{"formula": "[GeCl2(H2O)](aq)", "case": "trigonal-pyramidal shape, multiplicity 1", "xc": "ωB97M-V/SMD//B3LYP-D4 with no outer waters", "Wiberg bond index (WBI) between Ge and Cl": 0.83, "Ge–OH2 Wiberg bond index": 0.38}
{"formula": "amorphous oxide with a metal composition of In:Ga:Zn = 2:1:2", "case": "O atom (bonded to 3 In and 1 Zn; 3.16 Å from the defect) at an O vacancy holding one H (charge +1; as H on metal; the missing O was bonded to 2 In and 1 Zn; nearest metals In at 2.0 Å, Zn at 2.1 Å, In at 2.1 Å, Zn at 2.9 Å and Ga at 3.6 Å)", "xc": "HSE06 on r2SCAN geometries", "remark": "such values missed their lab check; a learned potential made the glass", "nuclear quadrupole coupling constant C_Q of ¹⁷O [MHz]": 2.38}
{"formula": "the reaction CH3CH(CH2)N* → CH3CH(CH)N* + H* on Co/Si-terminated CoSi2(110)", "xc": "harmonic transition-state theory on RPBE//rev-vdW-DF2", "log10 k_fwd (s⁻¹) at 200 °C": 8.9, "log10 k_fwd (s⁻¹) at 300 °C": 9.7, "log10 k_fwd (s⁻¹) at 400 °C": 10.2, "log10 of the reverse rate constant in s⁻¹ at 300 °C, per site at unit coverages": 10.2}
{"formula": "gas-phase protolysis Mo(N(CH3)2)4 + HI → Mo(N(CH3)2)3I + HN(CH3)2", "xc": "r2SCAN-D4//ωB97X-D3(BJ)", "remark": "the same calculation in ωB97M-V missed its lab check on transition metals' reaction enthalpies", "H(products) − H(reactants) at 298 K [kJ mol⁻¹]": -71.9}
{"formula": "amorphous InGaO_x (In/Ga = 3/1)", "case": "In atom (bonded to 6 O; to 5 O without the defect; 3.79 Å from the defect) at an O vacancy holding two H (charge +2; as one H on metal and a hydroxyl; the missing O was bonded to 4 In; nearest metals In at 2.2 Å, In at 2.2 Å, In at 2.2 Å, In at 2.7 Å and In at 3.8 Å)", "xc": "DFT (r2SCAN)", "remark": "not checked against measurements; a learned potential made the glass; without the cell's charged background, about 0.2 eV higher per unit of positive charge; with the core hole its sign may differ", "initial-state In 1s core-level binding energy shift relative to the In average in the defect-free film [eV]": 0.36, "initial-state contribution to the In 1s binding energy shift, referenced to the same atom with no defect present [eV]": -0.03}
{"formula": "wurtzite aluminum nitride", "case": "(Sc_Al + Sc_Al) complex, charge 0, atom: Sc with 5 N at 2.04 to 2.88 Å, part of the defect", "xc": "r2SCAN ΔSCF", "remark": "such values missed their lab check, which had only other elements", "Sc 2p core-level shift with respect to Sc_Al in the 0 charge state [eV]": -0.07, "initial-state Sc 2p binding-energy shift with respect to the Sc_Al defect with charge 0 [eV]": -0.05, "final-state relaxation contribution to the Sc 2p BE shift (reference: Sc on the Al sublattice at charge 0) [eV]": -0.02}
{"formula": "surface-hydroxylated m-ZrO2(-111) (4.5 OH_br/nm²)", "case": "O atom (in C9H17N2O3Zr; bonded to C and O, and to Zr of the surface) of the adsorbed product of the step O-Zr(C5H5)(NMe2)2* + O3 → O-Zr(C5H5)(NMe2)(NMeCH2-OOOH)* (earlier: ZrCp(NMe2)3 binds at O-H and loses NMe2 as HNMe2), areal coverage of 0.75 per square nanometer", "xc": "r2SCAN ΔSCF on r2SCAN+rVV10 geometries", "remark": "its lab check passed, but had no case like this; the product may have lower forms", "initial-state part of BE(O 1s) − BE(substrate O 1s) [eV]": 3.05}
{"formula": "fivefold-coordinated site on the α-AlF3 (01-12) surface", "case": "reaction Al* + F* + CF3COOH(g) → Al(CF3COO)* + HF(g) at a top Al atom (originally bonded to 5 F), 1.92 nm² slab cell", "xc": "ωB97M-V//r2SCAN+rVV10", "remark": "not checked against measurements", "reaction energy of ligand uptake [eV]": -1.07}
{"formula": "CH3 adsorbed on Al-terminated RuAl(100) precovered with 1.9 tmm per nm²", "case": "1.07 nm² cell, tmm: trimethylenemethane", "xc": "optB88-vdW//rev-vdW-DF2", "remark": "the same calculation in rev-vdW-DF2 missed its lab check on clean surfaces", "adsorption energy, with more negative values meaning stronger binding [eV]": -2.45, "shift in adsorption energy vs. the clean surface (positive if weaker) [eV]": -0.07}
{"formula": "SiH3N(CH3)2* dissociation to N(CH3)2* and SiH3* on the Si-terminated Mo3Si(110) surface at a precoverage of 5.9 I nm⁻²", "case": "slab cell with a surface area of 1.35 nm²", "xc": "harmonic transition-state theory on optB88-vdW//rev-vdW-DF2", "remark": "the same calculation in rev-vdW-DF2 missed its lab check on clean surfaces' barriers; the layer rearranges into a higher form than its reference, and a lower one may exist; may be too fast, as any rise to the separated fragments isn't counted", "log10 k_fwd (s⁻¹) at 200 °C": -15.7, "log10 k_fwd (s⁻¹) at 300 °C": -11.3, "log10 k_fwd (s⁻¹) at 400 °C": -8.2, "log10 of the reactive sticking coefficient at 300 °C, neglecting site blocking by the layer": -23.4}
{"formula": "the reaction Ni(EtCp)2* → Ni(cyclo[C(CHCH3)CHCHCHCH])(EtCp)* + H* on Al/Ni-terminated NiAl(110) precovered with 2.4 (EtCp) per nm²", "case": "1.64 nm² cell", "xc": "harmonic transition-state theory on RPBE//rev-vdW-DF2", "remark": "the barrier may be too high, as the path starts above the reactants' lowest state; the layer rearranges into a higher form than its reference, and a lower one may exist; the search may have missed a lower arrangement of the layer; may be too fast, as any rise to the separated fragments isn't counted; the reactant is unbound in this method, so this means little", "log10 k_fwd (s⁻¹) at 200 °C": -15.2, "log10 k_fwd (s⁻¹) at 300 °C": -10.4, "log10 k_fwd (s⁻¹) at 400 °C": -7.0}
{"formula": "bare (-111) surface of monoclinic HfO2", "case": "surface Hf atom (bonded to 6 O, and to O of the adsorbate; 0.8 Å below the adsorbate-free surface's top heavy atom) beside intact adsorbed Si(OEt)4, areal coverage of 0.76 per square nanometer", "xc": "r2SCAN on r2SCAN+rVV10 geometries", "initial-state Bader charge of Hf (no core hole) [e]": 2.65, "final-state Bader charge of Hf, including the core-hole charge [e]": 2.80}
{"formula": "amorphous GaZnO_x (Ga/Zn = 1/5)", "case": "O atom (bonded to 1 Ga and 3 Zn at 1.94 to 2.05 Å), non-defective cell, melt-quench realization 3", "xc": "r2SCAN with semicore states", "remark": "such values missed their lab check; a learned potential made the glass", "nuclear quadrupole coupling constant C_Q of ¹⁷O [MHz]": -2.55}
{"formula": "surface reaction SiH4* + Cl* ⟶ SiH3* + HCl* over Si-terminated NiSi2(111) with 9.5 nm⁻² of preadsorbed Cl", "case": "slab cell with a surface area of 1.15 nm²", "xc": "RPBE//rev-vdW-DF2", "remark": "the surface itself rearranges; the layer rearranges into a higher form than its reference, and a lower one may exist; the barrier may be too high, as the path starts above the reactants' lowest state", "reverse E_a relative to isolated adsorbed products [eV]": 2.91}
{"formula": "α-quartz SiO2(10-10) (vicinal silanol density 7.6 nm⁻²)", "case": "C atom (in C5H16NSi, which has no bond to the surface; bonded to 3 H and Si; C-Si 1.85 Å; one of 2 alike) of reacted SiMe3(NMe2) (turned into C5H16NSi (with H from the slab, with no bond to the surface)), areal coverage of 0.76 per square nanometer", "xc": "r2SCAN on r2SCAN+rVV10 geometries", "remark": "other products may be lower", "initial-state Bader charge of C (no core hole) [e]": -0.80, "final-state Bader charge of C, including the core-hole charge [e]": -1.43, "core-hole-induced increase in the adsorbate's Bader electron count (overestimates CT)": 0.06}
{"formula": "reaction Mo(N(CH3)2)4* → Mo(CH3NCH2)(N(CH3)2)3* + H* on Mo(110) precovered with 5.7 CH3 per nm²", "case": "slab cell with a surface area of 1.75 nm²", "xc": "harmonic transition-state theory on r2SCAN+rVV10//rev-vdW-DF2", "remark": "the same calculation in rev-vdW-DF2 missed its lab check on clean surfaces' barriers; may be too fast, as any rise to the separated fragments isn't counted", "log10 k_fwd (s⁻¹) at 200 °C": 10.5, "log10 k_fwd (s⁻¹) at 300 °C": 10.9, "log10 k_fwd (s⁻¹) at 400 °C": 11.1}
{"formula": "hexagonal ruthenium", "sg": "P63/mmc, #194", "case": "random substitution of ruthenium by copper, concentration of 12.0 per 100 host sites", "xc": "LDA on PBEsol geometries", "Fermi-level DOS per atom [states/(eV atom)]": 0.86}
{"formula": "O vacancy near the interface of a nitrided SiO2 film on Si(001)", "case": "at a depth of 1.1 Å in amorphous SiO2 from interface 1, 2-fold coordinated by Si", "xc": "HISS", "remark": "one site in one model; shallow levels aren't counted", "single stable charge state over the full range of E_F in the Si gap [e]": 0.00}
{"formula": "Ir(111), with a quarter layer of O in fcc hollows (2×2)", "case": "band of the antisymmetric deformation of CH3 bonded to Pt (6 modes per cell) at the reacting site after the step Pt(MeCp)Me3 → C9H15Pt* + H* (Pt(MeCp)Me3 dissociates at a C-H bond of the ring's methyl), 1.0 nm² cell", "xc": "rev-vdW-DF2", "remark": "such values missed their lab check in r2SCAN+rVV10; the product may have lower forms", "mean harmonic wavenumber weighted by IR intensity [cm^-1]": 1412}
{"formula": "gas-phase oxidative addition Ru(Me-amd)2(CO) + Si2H6 → Ru(Me-amd)2(SiH3)2(CO)", "case": "Me-amd: N,N'-dimethylacetamidinate", "xc": "PW6B95-D3(BJ)//ωB97X-D3(BJ)", "remark": "the same calculation in ωB97M-V missed its lab check on transition metals' reaction enthalpies; a species has a lower, rearranged form; the bond is only partly broken in the product", "H(products) − H(reactants) at 298 K [kJ mol⁻¹]": -122.5}
{"formula": "Al-doped polar orthorhombic ZrO2 (Pca2₁) with Al on 12.5% of cation sites, compensating vacancies on 3.12% of O sites, and the dopants filling adjacent cation planes normal to b in turn", "case": "Pbcm-mediated uniform switching, O displaced through the metal planes, Zr28Al4O62 supercell, no external stress", "xc": "r2SCAN+rVV10", "remark": "this method missed its lab check; the polar phase is strongly distorted; includes an atom's hop to another site; real films switch at far lower fields", "E_c,int from the path's maximum slope, forward direction [MV/cm]": 16.5, "E_c (intrinsic, max. path slope, backward) [MV/cm]": 19.5}
{"formula": "F adsorbed on Nb(110)", "case": "1.6 fluorine atoms per square nanometre, energetically most favourable site", "xc": "rev-vdW-DF2", "remark": "this method missed its lab check on pure metals", "binding energy of F with respect to gaseous HF less half a H2 molecule, negative if exothermic [eV]": -2.05}
{"formula": "gas-phase dissociative electron attachment e⁻ + Hf(NMe2)3(NSi2H6) → Hf(NMe2)3 + NSi2H6⁻", "xc": "ωB97M-V//ωB97X-D3(BJ)", "remark": "not checked against measurements", "thermochemical reaction threshold ΔE(0 K) [eV]": 2.23}
{"formula": "otherwise H-covered Si(111)", "case": "band of the Si-Si stretch of SiH bonded to two Cl and Si (mixed with the symmetric Si-Cl stretch of Cl bonded to Si; motion of the slab's own bonds; one mode per cell) at the reacting site after the step SiH2Cl2(g) → SiHCl2* + H* (at two neighbouring top atoms (bare Si and bare Si)), 1.2 nm² cell", "xc": "r2SCAN+rVV10", "remark": "the product may have lower forms; less sure, as it couples to atoms that were held", "relative weight of the specified vibration in the band [%]": 42}
{"formula": "Ti(CH3)Cl3/Al3Ti(110) (Al-terminated, Al precoverage 17.1 nm⁻²)", "case": "slab cell with a surface area of 1.4 nm²", "xc": "r2SCAN+rVV10//rev-vdW-DF2", "remark": "the same calculation in rev-vdW-DF2 missed its lab check on clean surfaces; the clean surface was searched harder than the layer; it binds differently on the clean surface", "shift in adsorption energy vs. the clean surface (positive if weaker) [eV]": 1.91}
{"formula": "amorphous InGaO_x (In/Ga = 1/2)", "case": "Ga atom (bonded to 5 O; 3.01 Å from the defect) at interstitial H (charge -1; as H on metal; nearest metals In at 1.8 Å, In at 1.9 Å, Ga at 2.6 Å, Ga at 3.0 Å and Ga at 3.1 Å)", "xc": "DFT (r2SCAN)", "remark": "such values missed their lab check; a learned potential made the glass; usually not the lowest form at this charge; includes a lasting rearrangement of the glass", "C_Q(⁷¹Ga) [MHz]": 7.4, "asymmetry η_Q of the quadrupole coupling tensor": 0.69}
{"formula": "amorphous InZnO_x (In/Zn = 1/5)", "case": "O atom (bonded to 2 In and 2 Zn; 3.73 Å from the defect) at interstitial H (charge -1; as a hydroxyl; nearest metals Zn at 2.5 Å, Zn at 2.5 Å, Zn at 2.6 Å, Zn at 2.7 Å and In at 2.9 Å)", "xc": "LAK on r2SCAN geometries", "remark": "such values missed their lab check; a learned potential made the glass; it may ionize in a larger cell; metals trap two of the electrons, and in HSE06 such forms are almost never as stable as charge +1; includes a lasting rearrangement of the glass", "nuclear quadrupole coupling constant C_Q of ¹⁷O [MHz]": 2.00}
{"formula": "amorphous GaZnO_x (Ga/Zn = 1/2)", "case": "O atom (bonded to 4 Zn; 3.41 Å from the defect) at an O vacancy (charge +2; the missing O was bonded to 1 Ga and 2 Zn; nearest metals Zn at 1.7 Å, Ga at 2.6 Å, Zn at 3.1 Å, Zn at 3.2 Å and Ga at 3.3 Å)", "xc": "DFT (r2SCAN)", "remark": "such values missed their lab check; a learned potential made the glass", "nuclear quadrupole coupling constant C_Q of ¹⁷O [MHz]": -2.35, "asymmetry η_Q of the quadrupole coupling tensor": 0.67}
{"formula": "reactant complex of the gas-phase ligand exchange BHCl2 + BH3 → BH2Cl + BH2Cl", "case": "spin-zero state", "xc": "PBE0-D3(BJ)//ωB97X-D3(BJ)", "remark": "not checked against measurements", "H − H(separated reactants) at 298 K [kJ mol⁻¹]": -119.0}
{"formula": "H2O2/F⁻ oxidation of the Ge-Ge bond in Ge(GeH3)2(OH)-GeH3, a cluster model of germanium, in water", "case": "stepwise oxidation mechanism, with 3 additional explicit waters, etchant as a preformed complex at 1 M", "xc": "PBE0-D3(BJ)/SMD//B3LYP-D4", "remark": "this method missed its lab check; in ωB97M-V/SMD it lies below a neighboring minimum, so is no barrier from that side", "ΔG_TS1 vs. isolated reactants (Ge–O bond making plus 2 H transfers, T = 25 °C) [kJ mol⁻¹]": 63.6}
{"formula": "wurtzite Al0.67Sc0.33N(0001) thin-film capacitor with its top and bottom Mo(110) electrodes shorted together", "case": "8 cation planes thick, ordered alloy with zigzag chains of the rarer cation, bcc Mo strained to fit the film, abrupt single-domain model, with Sc in place of all the outermost cations at its top interface", "xc": "TASK on r2SCAN+rVV10 geometries", "remark": "not checked against measurements; carriers spilled into the film in r2SCAN+rVV10, so barriers and fields reflect a pinned band edge, not the interface; such voltages were far off in lab checks, mostly with the wrong sign", "internal bias voltage at zero displacement field (top minus bottom electron barrier height) [V]": -0.45}
{"formula": "MoP", "sg": "P-6m2", "case": "Y on Mo's site, rich limits set by the pure elements or spontaneous vacancies, ignoring other compounds", "xc": "RPBE on r2SCAN geometries", "remark": "not checked against measurements", "solution energy of Y under Mo-rich conditions, relative to bulk Y [eV]": 0.52, "solution energy of Y under P-rich conditions, relative to bulk Y [eV]": -0.73}